{"formula": "wurtzite ZnO with Na on 8.33% of the cation sites and Ga on 8.33% of the cation sites", "case": "stress-free, one quasi-random Zn40Na4Ga4O48 cell", "xc": "HSE06", "remark": "this method missed its lab check", "calculated band-gap energy (counting any defect levels) [eV]": 2.3}
{"formula": "La-doped layered hexagonal AlN (4.17% of cation sites, layers held flat)", "case": "fully relaxed, single Al46La2N48 SQS", "xc": "r2SCAN", "remark": "the same calculation in HSE06 missed its lab check", "calculated band-gap energy (counting any defect levels) [eV]": 3.4}